SevenNet-0 (machine-learned potential) gives a Hg atom occupying an Ag lattice site in AgO2Y (space group P6_3/mmc, #194) (under +1.2% of biaxial strain in the (0001) plane (on the ordered crystal's own axes), 1 in 8) a substitution energy of 0.00 eV. PET-MAD-S 1.6 (machine-learned potential) predicts that a P atom occupying a Te lattice site in BiCuOTe (space group P4/nmm, #129) (1 in 8) has a substitution energy of 0.52 eV. PET-OMAD-S (machine-learned potential) gives a Sn atom occupying a Zr lattice site in SSiZr (space group P4/nmm, #129) (under -2.4% of biaxial strain in the (001) plane, 1 in 8) a substitution energy of 5.02 eV. PET-OMAD-S (machine-learned potential) gives a Sn atom occupying an Al lattice site (next to 1 As and 3 P) in Al4AsP3 (space group Amm2, #38) (1 in 16) a substitution energy of 1.05 eV. PET-OMat-S+D3(BJ) (machine-learned potential) gives a Zn atom occupying an In lattice site in InO7ScSi2 (space group C2, #5) (1 in 4) a substitution energy of 1.80 eV. PBE predicts that a Ge atom occupying a N lattice site in cubic Hf3N4 (1 in 16) (remark: doubtful: it includes the strain energy of another functional's geometry) has a substitution energy of 7.13 eV. revPBE predicts that Ga substituting for Ge in SrTiGeO5 (space group P21/c) (1 in 4) (remark: doubtful: it includes the strain energy of another functional's geometry) has a substitution energy of 1.16 eV. r2SCAN+D3(BJ) gives Bi substituting for Te (site 3 of 8) in ZrMo3Te8 (space group Pm) (1 in 16) a substitution energy of 0.61 eV. PBE predicts that a Pd atom occupying a Co lattice site in AgAs2CaCo (space group I-4m2, #119) (1 in 6) has a substitution energy of -1.28 eV. PBEsol predicts that a B atom occupying a C lattice site in CNNbTa (space group P3m1, #156) (1 in 9) has a substitution energy of 0.65 eV. r2SCAN predicts that Au substituting for Pb in Ca3PbF8 (space group P4/mmm) (1 in 4) has a substitution energy of 5.78 eV. LDA predicts that a Si atom occupying a Bi lattice site in BiBr6Sb (space group R3, #146) (1 in 4) (remark: doubtful: it includes the strain energy of another functional's geometry) has a substitution energy of 1.11 eV. AM05 predicts that a Ti atom occupying a vanadium lattice site in N2VW (space group Pmm2, #25) (1 in 8) (remark: doubtful: it includes the strain energy of another functional's geometry) has a substitution energy of -1.33 eV. PBEsol predicts that Nb substituting for Zr in HfZr2N3 (space group P-3m1) (1 in 8) has a substitution energy of 1.50 eV. PBEsol gives a Ti atom occupying a Ga lattice site in GaLiTe2 (space group R3m, #160) (1 in 7) a substitution energy of -0.14 eV. PBE gives a S atom occupying a N lattice site in CHfNZr (space group P3m1, #156) (1 in 9) (remark: doubtful: it includes the strain energy of another functional's geometry) a substitution energy of 1.42 eV. SevenNet-l3i5 (machine-learned potential) predicts that a Mg atom occupying a Ca lattice site in CaCH2O3Cl (space group C2/m, #12) (1 in 4) has a substitution energy of 2.06 eV. r2SCAN+D3(BJ) predicts that an I atom occupying a Se lattice site in 1T-Se2Sn (1 in 18) (remark: doubtful) has a substitution energy of 0.02 eV. PET-OMat-S (machine-learned potential) predicts that Zr on a lattice site in Nb (space group I4/mmm, #139) (under +1.5% of biaxial strain in the (001) plane, 1 in 32) has a substitution energy of 0.29 eV. PET-OMat-S (machine-learned potential) predicts that Hf substituting for Bi in Ba2BiTaO6 (space group R-3) (1 in 4) has a substitution energy of -6.01 eV. r2SCAN gives a N atom occupying an O lattice site in O3Os (space group Pm-3m, #221) (1 in 24) (remark: doubtful) a substitution energy of 2.61 eV. optB88-vdW predicts that an O atom occupying a F lattice site in alpha-CaF2 (1 in 16) (remark: doubtful: it includes the strain energy of another functional's geometry) has a substitution energy of 4.48 eV. PBEsol gives a Cl atom occupying an O lattice site (4-fold site) in KNaO6Ta2 (space group P4/mmm, #123) (1 in 24) a substitution energy of 3.67 eV. r2SCAN+rVV10 predicts that a Bi atom occupying a W lattice site in MoSe4W (space group P-6m2, #187) (under +2.4% of biaxial strain in the (0001) plane, 1 in 4) (remark: doubtful: it includes the strain energy of another functional's geometry) has a substitution energy of 5.05 eV. r2SCAN predicts that As substituting for Si in LaRuSi (space group P4/nmm) (1 in 8) has a substitution energy of -0.33 eV. vdW-DF-cx predicts that an As atom occupying a Se lattice site in CLaLi3Se (space group Cm, #8) (1 in 4) (remark: doubtful: it includes the strain energy of another functional's geometry) has a substitution energy of 1.94 eV. TPSS gives an As atom occupying a P lattice site in PRuZr (space group Pnma, #62) (1 in 8) (remark: doubtful: it includes the strain energy of another functional's geometry) a substitution energy of 0.82 eV. MACE-MPA-0 (machine-learned potential) predicts that a S atom occupying a Cl lattice site in Cl6Cs2Re (space group Fm-3m, #225) (1 in 24) has a substitution energy of 1.62 eV. PET-OMat-S (machine-learned potential) gives Bi substituting for Zr in ZrTi3N4 (space group Cmmm) (1 in 4) a substitution energy of 8.06 eV. optB88-vdW predicts that a Zr atom occupying a Ti lattice site in Al3Mo3Ti (space group R3, #146) (1 in 5) (remark: doubtful: it includes the strain energy of another functional's geometry) has a substitution energy of 0.51 eV. PBE+D3(BJ) gives a P atom occupying a S lattice site (site 1 of 5) in Hf2S5Se3Sn2 (space group P1, #1) (1 in 10) a substitution energy of 2.57 eV. PBE predicts that Mn substituting for Ni in CoNiSi4 (space group P4/mmm) (1 in 4) has a substitution energy of 0.96 eV.